We ran r²SCAN on a C_N center (next to 2 Ru) in RuLa₂N₃ (space group Immm) (1 out of 15) and found that its a-axis length is 3.669 Å, its unit-cell edge length b is 3.831 Å, its length of lattice vector c is 13.23 Å, its average nearest-neighbor distance at the 2-coordinate dopant site is 1.849 Å and its relative change in volume per atom is 0.544 %.
When Ni₂HfSi₂ (space group I4/mmm) is calculated with r²SCAN, the electronic density of states near the Fermi level (within about 0.4 eV) is 0.530 states/eV per atom.
We ran HISS on the InLa₃Ge(110) surface (space group Fmmm) (slab thickness = 11.6 Å) and found that its electronic density of states near the Fermi level (within about 0.2 eV) is 0.702 states/eV per atom.
When a neutral V_Na center (site 2 of 2) in TlAgNa₂F₆ (space group R3) (cell size N_atoms = 30) is calculated with AM05, the total magnetic moment per cell is 1 μ_B and the highest spin moment of any atom is 0.405 μ_B.
When a Ni_Cu center (site 2 of 3) in CuAg (space group R3̄m) (doped with 6.67% nickel) is calculated with r²SCAN+rVV10, the electronic density of states near the Fermi level (within about 0.4 eV) is 0.304 states/eV per atom.
When Nb substituting for Ti in a sheet of TiPtSe4 (1 in 6) is calculated with r²SCAN, the workfunction is 4.8 eV.
When the Bi₂In₃Ba₂(100) surface (space group C2/m) (slab thickness = 5.8 Å) is calculated with HSE06, the computed bandgap is 0.0 eV.
When Zr₃GeO₈ (space group I4̄2m) is calculated with HSE12, the computed widest band gap in the vicinity of the Fermi level is 6.299 eV and the computed E_gap (HOMO-LUMO) is 6.299 eV.
We ran HSEsol on NaBaSrO6I (space group F-43m) and found that its computed bandgap is 4.8 eV.
We ran HSE06 on a P_S center (site 3 of 3) in AlMnY₃S₇ (space group P6₃) (1 out of 14) (remark: not the ground state) and found that its total magnetic moment per cell is 9 μ_B and its highest spin moment of any atom is 4.360 μ_B.
We ran rVV10 on Mn substituting for Ta (site 1 of 2) in 6R-TaS2 (space group R3m) (1 in 8) (remark: doubtful) and found that its spin polarization ratio near the Fermi energy is -11.06 % and its total magnetic moment per cell is 2.15 μ_B.
We ran rev-vdW-DF2 on an atomically thin sheet of Ge₂O₃ (space group R3̄) (1L nanosheet) and found that its cleavage energy is 0.2 J/m2.
When the Mo₂WTaC₄(112̄0) surface (space group P3m1) (slab thickness = 4.4 Å) is calculated with GGA-PBEsol, the electronic density of states near the Fermi level (within about 0.2 eV) is 0.662 states/eV per atom.
When a Nb_Hf center in Hf₂PbSrO₆ (space group Amm2) (1 out of 6) is calculated with r²SCAN+rVV10, the total magnetic moment per cell is 1 μ_B and the highest spin moment of any atom is 0.453 μ_B.
When Cu₂Pd₇ (space group P3̄1m) is calculated with BEEF-vdW, the electronic density of states near the Fermi level (within about 0.4 eV) is 1.283 states/eV per atom.
When ordered IrAl₀.₅In₀.₅O₄ (space group P1̄) is calculated with revTPSS (remark: doubtful: it includes the strain energy of another functional's geometry), the heat of formation is -1.3 eV per atom.
When the TaZr₂C₂N(112̄0) surface (space group P3m1) (slab thickness = 9.7 Å) is calculated with GGA-PBEsol, the electronic density of states near the Fermi level (within about 0.2 eV) is 0.372 states/eV per atom.
We ran LDA on an Ag_Y center in YSi₂ (space group P6/mmm) (1 out of 8) and found that its electronic density of states near the Fermi level (within about 0.4 eV) is 0.484 states/eV per atom.
We ran PET-OMat-S (machine-learned potential) on Ga₂AlCu₂Sc (space group Cccm) and found that its heat of formation is -0.3 eV per atom.
When RuY₂Ca (space group P4/mmm) is calculated with r²SCAN, the electronic density of states near the Fermi level (within about 0.2 eV) is 0.651 states/eV per atom.
When an O_S center (next to 1 Nb and 2 Ta) in WNb₂TaS₈ (space group Pmm2) (1 out of 16) is calculated with PBEsol+DMFT, the max. long-lived d moment (PM state) is 0.200 μ_B and the largest instantaneous d-shell magnetic moment is 1.684 μ_B.
We ran HSE06 on ReMoNb₂Se₈ (space group Pmm2) and found that its electronic density of states near the Fermi level (within about 0.4 eV) is 0.340 states/eV per atom.
When Zn₅Pd₆Hf (space group Cmmm) is calculated with r²SCAN, the cell volume per atom is 15 A^3/atom.
We ran MACE-MPA-0 (machine-learned potential) on NiAg2Cu4 (space group I4mm) and found that its lowest optical phonon frequency at Γ (imaginary shown as negative) is 69.22 cm-1.